Calculated properties

Formula, Symmetry, Method, Volume [Å³ per atom]
Lu2YN3, P-3m1, DFT-r2SCAN, 13.7
Mn2GeTe, No. 46, DFT-r2SCAN, 22.8
Be2In3Al2Si2N9, No. 33, HSEsol, 10.6
ZrSiBr2F6, No. 113, DFT-r2SCAN, 26.2
Ta2WC3, P-6m2, DFT-r2SCAN, 10.9
ErCuO2, No. 141, DFT-HSE06, 12.9
SrAgTeF, P4/nmm, r²SCAN+rVV10, 22.3
Cu3Be8Al, R3m, DFT-r2SCAN, 9.1
Li5Ga2SbSe8, P-42m, r²SCAN+rVV10, 23.5
CsIr4Al3Ge, No. 129, r²SCAN+rVV10, 18.0
In8Ga7MoF32, P-1, DFT-r2SCAN, 14.9
Y3Bi5O8I4Br4, No. 35, r²SCAN+rVV10, 22.4